First-principles data

Calculations on the second transition state in the aqueous cleavage of the Ga-Sb bond of Ga(OH)2(H2O)-SbH2 (a cluster model of GaSb) by HBr (3 further explicit waters, etchant at 1 mol/L, its parts already together, direct path with no adduct; at this point: Ga-Br forms and Ga-Sb breaks) with B3LYP-D4/C-PCM yield a Ga-Sb distance (bond to the leaving group) of 2.712 Å, a magnitude of the imaginary frequency of 30 cm-1, a Ga-Br distance (forming bond) of 2.741 Å and an angle between the forming bond and the bond to the leaving group of 83 degrees. With B3LYP-D4/C-PCM, we obtain for the intermediate in the aqueous cleavage of the Ga-Sb bond of GaCl2(H2O)-SbH2 (a cluster model of GaSb) by acid hydrolysis with H3O⁺ (3 further explicit waters, etchant at 1 mol/L, hydrolysis; at this point: with the bond whole and no new group other than water on the metal) a Ga-Sb distance (bond to the leaving group) of 2.646 Å.